compound & symmetry & system & theory & result & experimental value \\
\hline
Co$_7$Cu & #123 & - & DFT (PBEsol) & net magnetization 1.42 μB per atom & - \\
yttrium monosilicide (YSi) & #225 & - & r2SCAN meta-GGA & calculated E$_{gap}$ 0.00 eV & YSi (Cmcm): band gap 0 eV (metallic, no gap) \\
Bi$_2$O$_6$PbZr & #155 & - & MACE-MPA-0 (machine-learned potential) & cell volume per atom 16.7 Å³/atom & - \\
ordered Ba$_{0.5}$Ca$_{0.5}$TiO$_3$ & #225 & +2% biaxial strain in the (110) plane & PET-OMAD-S (machine-learned potential) & cell volume per atom 12.3 Å³/atom & - \\